Calculated properties

With r2SCAN, we obtain for a Zn atom (neighbours O at 1.99, 2.04, 2.04, 2.10 and 2.25 Å; nearest metal Zn at 2.83 Å; 3.84 Å from the defect) at an O vacancy (charge +1; the missing O was bonded to 1 In, 1 Ga and 2 Zn; nearest metals Zn at 1.6 Å, Ga at 1.9 Å, Zn at 2.3 Å, In at 3.0 Å and Ga at 3.2 Å) in amorphous InGaZnO4 (remark: a learned potential made the glass; the structure isn't a minimum in HSE06; this form is never the stable one in HSE06) a net s spin on the atom (in its PAW sphere) of 0.003 electrons, a net p spin on the atom (in its PAW sphere) of 0.002 electrons and a net d spin on the atom (in its PAW sphere) of 0.001 electrons.
With HSE06 on r2SCAN geometries, we obtain for a Zn atom (neighbours O at 1.94, 1.97, 1.98 and 2.07 Å; nearest metal Ga at 2.94 Å; 4.92 Å from the defect) at an O vacancy (charge +1; the missing O was bonded to 1 In and 2 Ga; nearest metals Ga at 1.8 Å, Ga at 1.8 Å, In at 2.5 Å, Ga at 3.0 Å and Zn at 3.2 Å) in amorphous In-Ga-Zn-O (In:Ga:Zn = 1:3:2) (remark: a learned potential made the glass; this form is never the stable one in HSE06) a net s spin on the atom (in its PAW sphere) of 0.003 electrons, a net p spin on the atom (in its PAW sphere) of 0.003 electrons and a net d spin on the atom (in its PAW sphere) of 0.001 electrons.
With LAK on r2SCAN geometries, we obtain for an O atom (neighbours Zn at 1.89 Å (which has 3 O), Zn at 1.95 Å (4 O), In at 2.14 Å (5 O); 3.33 Å from the defect) at an O vacancy (charge +1; the missing O was bonded to 1 In, 1 Ga and 2 Zn; nearest metals Zn at 1.8 Å, Zn at 2.1 Å, In at 2.1 Å, Ga at 2.4 Å and Zn at 3.5 Å) in amorphous In-Ga-Zn oxide (In:Ga:Zn = 1:1:2) (remark: a learned potential made the glass; it may ionize in a larger cell; this form is never the stable one in HSE06) a net s spin on the atom (in its PAW sphere) of 0.005 electrons and a net p spin on the atom (in its PAW sphere) of 0.050 electrons.
Calculations on a Ga atom (neighbours O at 1.86, 1.88, 1.89 and 1.92 Å; nearest metal Ga at 2.99 Å; 3.99 Å from the defect) at an O vacancy holding one H (charge 0; as H on metal; the missing O was bonded to 3 Ga; nearest metals Ga at 1.2 Å, Ga at 1.8 Å, Ga at 2.5 Å, Ga at 3.1 Å and Ga at 3.2 Å) in amorphous Ga2O3 with r2SCAN (remark: a learned potential made the glass; this form is never the stable one in HSE06) yield a net s spin on the atom (in its PAW sphere) of 0.002 electrons, a net p spin on the atom (in its PAW sphere) of 0.002 electrons and a net d spin on the atom (in its PAW sphere) of 0.001 electrons.
Calculations on a Zn atom (neighbours O at 1.95, 1.97 and 2.01 Å; nearest metal Zn at 3.08 Å; 1.95 Å from the defect) with the most spin in its sphere at an O vacancy (charge +1; the missing O was bonded to 3 Zn; nearest metals Zn at 1.9 Å, Zn at 1.9 Å, Zn at 2.5 Å, Zn at 3.0 Å and Zn at 3.0 Å) in amorphous In-Ga-Zn-O (In:Ga:Zn = 1:1:4) with r2SCAN (remark: a learned potential made the glass; it may ionize in a larger cell; this form is never the stable one in HSE06) yield a net s spin on the atom (in its PAW sphere) of 0.060 electrons, a net p spin on the atom (in its PAW sphere) of 0.042 electrons and a net d spin on the atom (in its PAW sphere) of 0.003 electrons.
With HSE06 on r2SCAN geometries, we obtain for an O atom (neighbours Ga at 1.80 Å (which has 4 O), Zn at 1.90 Å (4 O), Ga at 1.98 Å (5 O); 2.53 Å from the defect) at an O vacancy (charge +1; the missing O was bonded to 3 Ga; nearest metals Ga at 1.5 Å, Ga at 2.0 Å, Ga at 2.9 Å, Zn at 3.4 Å and Ga at 3.5 Å) in amorphous Ga-Zn-O with Ga:Zn = 2:1 (remark: a learned potential made the glass; this form is never the stable one in HSE06) a net s spin on the atom (in its PAW sphere) of 0.003 electrons and a net p spin on the atom (in its PAW sphere) of 0.036 electrons.
With r2SCAN, we obtain for an O atom (neighbours Zn at 1.92 Å (which has 4 O), In at 2.05 Å (5 O), In at 2.09 Å (5 O); 3.07 Å from the defect) at an O vacancy (charge +1; the missing O was bonded to 2 In, 1 Ga and 1 Zn; nearest metals Zn at 2.1 Å, In at 2.2 Å, In at 2.3 Å, Ga at 2.5 Å and In at 3.3 Å) in amorphous In-Ga-Zn oxide (In:Ga:Zn = 1:2:1) (remark: a learned potential made the glass; this form is never the stable one in HSE06) a net s spin on the atom (in its PAW sphere) of 0.004 electrons and a net p spin on the atom (in its PAW sphere) of 0.036 electrons.
Calculations on an O atom (neighbours Ga at 1.96 Å (which has 3 O), In at 2.15 Å (4 O), In at 2.23 Å (5 O), In at 2.35 Å (6 O); 2.56 Å from the defect) at an O vacancy holding one H (charge 0; as H on metal; the missing O was bonded to 3 In and 1 Ga; nearest metals Ga at 1.6 Å, In at 2.3 Å, In at 2.5 Å, In at 3.6 Å and Ga at 3.8 Å) in amorphous In-Ga-Zn-O (In:Ga:Zn = 3:1:1) with r2SCAN (remark: a learned potential made the glass; it may ionize in a larger cell; this form is never the stable one in HSE06) yield a net s spin on the atom (in its PAW sphere) of 0.013 electrons and a net p spin on the atom (in its PAW sphere) of 0.057 electrons.
With LAK on r2SCAN geometries, we obtain for a Zn atom (neighbours O at 1.93, 2.04 and 2.08 Å; H at 1.82 Å; nearest metal Zn at 2.84 Å; 1.69 Å from the defect) at an O vacancy holding one H (charge 0; as H on metal; the missing O was bonded to 1 In, 1 Ga and 2 Zn; nearest metals Zn at 1.7 Å, Zn at 1.9 Å, Ga at 2.2 Å, In at 2.3 Å and Zn at 2.8 Å) in amorphous In-Ga-Zn-O (In:Ga:Zn = 1:3:6) (remark: a learned potential made the glass; it may ionize in a larger cell; this form is never the stable one in HSE06) a net s spin on the atom (in its PAW sphere) of 0.032 electrons, a net p spin on the atom (in its PAW sphere) of 0.030 electrons and a net d spin on the atom (in its PAW sphere) of 0.014 electrons.
Calculations on a Zn atom (neighbours O at 1.95, 1.97, 2.00 and 2.04 Å; nearest metal Ga at 2.97 Å; 2.4 Å from the defect) at an O vacancy holding one H (charge 0; as H on metal; the missing O was bonded to 2 Ga and 1 Zn; nearest metals Zn at 1.8 Å, Ga at 1.9 Å, Zn at 2.5 Å, Ga at 2.8 Å and Ga at 3.3 Å) in amorphous Ga-Zn oxide (Ga:Zn = 1:1) with r2SCAN (remark: a learned potential made the glass; this form is never the stable one in HSE06) yield a net s spin on the atom (in its PAW sphere) of 0.003 electrons, a net p spin on the atom (in its PAW sphere) of 0.002 electrons and a net d spin on the atom (in its PAW sphere) of 0.002 electrons.
Calculations on an O atom (neighbours Ga at 1.87 Å (which has 4 O), Ga at 1.88 Å (4 O), Ga at 1.89 Å (4 O); 2.96 Å from the defect) at an O vacancy holding one H (charge 0; as H on metal; the missing O was bonded to 2 Ga and 1 Zn; nearest metals Ga at 1.8 Å, Zn at 2.0 Å, Ga at 2.2 Å, Ga at 2.6 Å and Ga at 2.8 Å) in amorphous Ga-Zn-O with Ga:Zn = 5:1 with LAK on r2SCAN geometries (remark: a learned potential made the glass; this form is never the stable one in HSE06) yield a net s spin on the atom (in its PAW sphere) of 0.010 electrons and a net p spin on the atom (in its PAW sphere) of 0.038 electrons.
Calculations on an H atom (neighbours Ga at 1.75 Å (which has 3 O); nearest O at 2.58 and 2.80 Å; H at 0.936 Å) at an O vacancy holding two H (charge +1; as H2; the missing O was bonded to 1 In and 2 Ga; nearest metals Ga at 1.9 Å, Ga at 2.2 Å, In at 2.4 Å, Ga at 3.3 Å and Ga at 3.6 Å) in amorphous In-Ga-O with In:Ga = 1:5 with r2SCAN (remark: a learned potential made the glass; this form is never the stable one in HSE06) yield a net s spin on the atom (in its PAW sphere) of 0.045 electrons.
Calculations on an In atom (neighbours O at 2.05, 2.06, 2.07 and 2.08 Å; nearest metal Zn at 3.11 Å; 4.8 Å from the defect) at an O vacancy (charge +1; the missing O was bonded to 1 In and 2 Ga; nearest metals Ga at 1.8 Å, Ga at 2.1 Å, In at 2.6 Å, Ga at 3.3 Å and Zn at 3.6 Å) in amorphous In-Ga-Zn-O (In:Ga:Zn = 3:2:1) with r2SCAN (remark: a learned potential made the glass; it may ionize in a larger cell; this form is never the stable one in HSE06) yield a net s spin on the atom (in its PAW sphere) of 0.004 electrons, a net p spin on the atom (in its PAW sphere) of 0.001 electrons and a net d spin on the atom (in its PAW sphere) of 0.000 electrons.
With LAK on r2SCAN geometries, we obtain for an In atom (neighbours O at 2.09, 2.12, 2.19, 2.20, 2.33 and 2.38 Å; nearest metal Ga at 3.26 Å; 6.25 Å from the defect) at an O vacancy holding one H (charge 0; as H on metal; the missing O was bonded to 1 In and 2 Ga; nearest metals Ga at 1.6 Å, Ga at 1.7 Å, In at 2.9 Å, Ga at 3.1 Å and Ga at 3.2 Å) in amorphous In-Ga-O with In:Ga = 1:2 (remark: a learned potential made the glass; this form is never the stable one in HSE06) a net s spin on the atom (in its PAW sphere) of 0.002 electrons, a net p spin on the atom (in its PAW sphere) of 0.002 electrons and a net d spin on the atom (in its PAW sphere) of 0.001 electrons.
Calculations on a Ga atom (neighbours O at 1.85, 1.87, 1.88 and 1.95 Å; nearest metal Ga at 2.93 Å; 5.34 Å from the defect) at an O vacancy (charge +1; the missing O was bonded to 3 Ga; nearest metals Ga at 1.8 Å, Ga at 2.4 Å, Ga at 2.8 Å, Ga at 2.9 Å and Ga at 3.1 Å) in amorphous In-Ga-Zn oxide (In:Ga:Zn = 1:4:1) with LAK on r2SCAN geometries (remark: a learned potential made the glass; this form is never the stable one in HSE06) yield a net s spin on the atom (in its PAW sphere) of 0.003 electrons, a net p spin on the atom (in its PAW sphere) of 0.002 electrons and a net d spin on the atom (in its PAW sphere) of 0.000 electrons.
Calculations on a Zn atom (neighbours O at 2.04, 2.05, 2.07, 2.19 and 2.20 Å; nearest metal Ga at 2.84 Å; 4.2 Å from the defect) at an O vacancy (charge +1; the missing O was bonded to 2 Ga and 2 Zn; nearest metals Zn at 1.7 Å, Ga at 1.8 Å, Ga at 2.2 Å, Zn at 2.9 Å and Ga at 3.6 Å) in amorphous Ga-Zn oxide (Ga:Zn = 1:2) with LAK on r2SCAN geometries (remark: a learned potential made the glass; this form is never the stable one in HSE06) yield a net s spin on the atom (in its PAW sphere) of 0.003 electrons, a net p spin on the atom (in its PAW sphere) of 0.000 electrons and a net d spin on the atom (in its PAW sphere) of 0.001 electrons.
Calculations on a Zn atom (neighbours O at 1.93, 2.01, 2.14 and 2.18 Å; nearest metal Zn at 2.96 Å; 2.03 Å from the defect) at an O vacancy (charge +1; the missing O was bonded to 4 Zn; nearest metals Zn at 2.0 Å, Zn at 2.0 Å, Zn at 2.1 Å, Zn at 2.2 Å and Zn at 2.8 Å) in amorphous Ga-Zn-O with Ga:Zn = 1:5 with HSE06 on r2SCAN geometries (remark: a learned potential made the glass; it may ionize in a larger cell; this form is never the stable one in HSE06) yield a net s spin on the atom (in its PAW sphere) of 0.005 electrons, a net p spin on the atom (in its PAW sphere) of 0.004 electrons and a net d spin on the atom (in its PAW sphere) of 0.007 electrons.
Calculations on an O atom (neighbours Ga at 1.87 Å (which has 3 O), Zn at 2.08 Å (5 O), In at 2.12 Å (6 O), In at 2.28 Å (6 O); 3.2 Å from the defect) at an O vacancy (charge +1; the missing O was bonded to 1 In, 1 Ga and 1 Zn; nearest metals Ga at 1.9 Å, Zn at 2.4 Å, In at 2.5 Å, Zn at 2.9 Å and In at 3.5 Å) in amorphous In-Ga-Zn-O (In:Ga:Zn = 4:2:3) with LAK on r2SCAN geometries (remark: a learned potential made the glass; it may ionize in a larger cell; this form is never the stable one in HSE06) yield a net s spin on the atom (in its PAW sphere) of 0.006 electrons and a net p spin on the atom (in its PAW sphere) of 0.042 electrons.
Calculations on an In atom (neighbours O at 2.06, 2.11, 2.14, 2.17 and 2.30 Å; nearest metal Ga at 2.92 Å; 2.34 Å from the defect) at an O vacancy (charge +1; the missing O was bonded to 3 In and 1 Ga; nearest metals Ga at 2.1 Å, In at 2.1 Å, In at 2.3 Å, In at 2.5 Å and Ga at 3.3 Å) in amorphous In-Ga-O with In:Ga = 1:1 with r2SCAN (remark: a learned potential made the glass; this form is never the stable one in HSE06) yield a net s spin on the atom (in its PAW sphere) of 0.012 electrons, a net p spin on the atom (in its PAW sphere) of 0.008 electrons and a net d spin on the atom (in its PAW sphere) of 0.004 electrons.
With LAK on r2SCAN geometries, we obtain for a Zn atom (neighbours O at 2.08, 2.09, 2.12, 2.12 and 2.18 Å; H at 1.89 Å; nearest metal Zn at 2.82 Å; 1.89 Å from the defect) at interstitial H (charge 0; as H on metal; nearest metals Zn at 1.9 Å, Zn at 2.2 Å, Zn at 2.7 Å, Zn at 2.7 Å and Zn at 2.9 Å) in amorphous In-Zn-O with In:Zn = 1:3 (remark: a learned potential made the glass; this form is never the stable one in HSE06) a net s spin on the atom (in its PAW sphere) of -0.006 electrons, a net p spin on the atom (in its PAW sphere) of 0.002 electrons and a net d spin on the atom (in its PAW sphere) of 0.035 electrons.
Calculations on a Ga atom (neighbours O at 1.85, 1.86 and 1.92 Å; nearest metal In at 3.16 Å; 1.8 Å from the defect) with the most spin in its sphere at an O vacancy (charge +1; the missing O was bonded to 2 In and 1 Ga; nearest metals Ga at 1.8 Å, In at 2.5 Å, In at 2.6 Å, Ga at 2.9 Å and In at 3.6 Å) in amorphous In-Ga-O with In:Ga = 3:1 with r2SCAN (remark: a learned potential made the glass; it may ionize in a larger cell; this form is never the stable one in HSE06) yield a net s spin on the atom (in its PAW sphere) of 0.114 electrons, a net p spin on the atom (in its PAW sphere) of 0.109 electrons and a net d spin on the atom (in its PAW sphere) of 0.001 electrons.
Calculations on an O atom (neighbours Zn at 2.04 Å (which has 5 O), Zn at 2.08 Å (5 O), In at 2.13 Å (4 O), In at 2.18 Å (6 O); 2.88 Å from the defect) at an O vacancy (charge +1; the missing O was bonded to 3 In; nearest metals In at 2.1 Å, In at 2.3 Å, In at 3.0 Å, Zn at 3.4 Å and Zn at 3.4 Å) in amorphous In-Ga-Zn-O (In:Ga:Zn = 3:1:2) with LAK on r2SCAN geometries (remark: a learned potential made the glass; it may ionize in a larger cell; this form is never the stable one in HSE06) yield a net s spin on the atom (in its PAW sphere) of 0.005 electrons and a net p spin on the atom (in its PAW sphere) of 0.042 electrons.
With LAK on r2SCAN geometries, we obtain for an In atom (neighbours O at 2.08, 2.13, 2.15, 2.18, 2.21 and 2.44 Å; nearest metal Zn at 3.09 Å; 4.77 Å from the defect) at an O vacancy (charge +1; the missing O was bonded to 3 In; nearest metals In at 2.1 Å, In at 2.2 Å, In at 2.6 Å, In at 3.3 Å and Zn at 3.5 Å) in amorphous In-Ga-Zn-O (In:Ga:Zn = 2:1:2) (remark: a learned potential made the glass; this form is never the stable one in HSE06) a net s spin on the atom (in its PAW sphere) of 0.002 electrons, a net p spin on the atom (in its PAW sphere) of 0.001 electrons and a net d spin on the atom (in its PAW sphere) of 0.000 electrons.
With HSE06 on r2SCAN geometries, we obtain for a Ga atom (neighbours O at 1.79, 1.84 and 1.84 Å; nearest metal In at 3.01 Å; 2.13 Å from the defect) with the most spin in its sphere at an O vacancy (charge +1; the missing O was bonded to 2 In, 1 Ga and 1 Zn; nearest metals Ga at 2.1 Å, In at 2.2 Å, In at 2.5 Å, Zn at 2.5 Å and In at 3.5 Å) in amorphous In-Ga-Zn-O (In:Ga:Zn = 5:1:3) (remark: a learned potential made the glass; the structure isn't a minimum in HSE06; it may ionize in a larger cell; this form is never the stable one in HSE06) a net s spin on the atom (in its PAW sphere) of 0.031 electrons, a net p spin on the atom (in its PAW sphere) of 0.043 electrons and a net d spin on the atom (in its PAW sphere) of 0.014 electrons.
With r2SCAN, we obtain for a Ga atom (neighbours O at 1.82, 1.83 and 1.86 Å; nearest metal Ga at 3.03 Å; 1.84 Å from the defect) with the most spin in its sphere at an O vacancy (charge +1; the missing O was bonded to 1 In and 2 Ga; nearest metals Ga at 1.8 Å, In at 1.9 Å, Ga at 2.8 Å, Ga at 3.2 Å and Ga at 3.6 Å) in amorphous In-Ga-Zn-O (In:Ga:Zn = 2:3:1) (remark: a learned potential made the glass; this form is never the stable one in HSE06) a net s spin on the atom (in its PAW sphere) of 0.058 electrons, a net p spin on the atom (in its PAW sphere) of 0.083 electrons and a net d spin on the atom (in its PAW sphere) of 0.009 electrons.
Calculations on an In atom (neighbours O at 2.08, 2.10, 2.14, 2.20 and 2.25 Å; nearest metal Zn at 3.11 Å; 5.16 Å from the defect) at an O vacancy (charge +1; the missing O was bonded to 2 In and 2 Zn; nearest metals In at 1.7 Å, Zn at 2.2 Å, Zn at 2.5 Å, In at 2.6 Å and Zn at 2.9 Å) in amorphous In-Zn-O with In:Zn = 1:2 with r2SCAN (remark: a learned potential made the glass; it may ionize in a larger cell; this form is never the stable one in HSE06) yield a net s spin on the atom (in its PAW sphere) of 0.001 electrons, a net p spin on the atom (in its PAW sphere) of 0.000 electrons and a net d spin on the atom (in its PAW sphere) of 0.000 electrons.
With HSE06 on r2SCAN geometries, we obtain for an O atom (neighbours Zn at 1.97 Å (which has 4 O), In at 2.15 Å (4 O), In at 2.16 Å (5 O), In at 2.44 Å (6 O); 2.57 Å from the defect) at interstitial H (charge 0; as H on metal; nearest metals Zn at 1.8 Å, Zn at 1.9 Å, In at 2.0 Å, Zn at 2.4 Å and Ga at 3.2 Å) in amorphous In-Ga-Zn-O (In:Ga:Zn = 2:1:1) (remark: a learned potential made the glass; this form is never the stable one in HSE06) a net s spin on the atom (in its PAW sphere) of 0.003 electrons and a net p spin on the atom (in its PAW sphere) of 0.083 electrons.
With LAK on r2SCAN geometries, we obtain for an O atom (neighbours In at 2.12 Å (which has 6 O), In at 2.14 Å (3 O), Zn at 2.15 Å (4 O), In at 2.20 Å (5 O); 2.47 Å from the defect) at an O vacancy holding one H (charge 0; as H on metal; the missing O was bonded to 3 In; nearest metals In at 2.0 Å, In at 2.0 Å, In at 2.7 Å, In at 3.4 Å and In at 3.5 Å) in amorphous In-Zn-O with In:Zn = 2:1 (remark: a learned potential made the glass; it may ionize in a larger cell; this form is never the stable one in HSE06) a net s spin on the atom (in its PAW sphere) of 0.003 electrons and a net p spin on the atom (in its PAW sphere) of 0.042 electrons.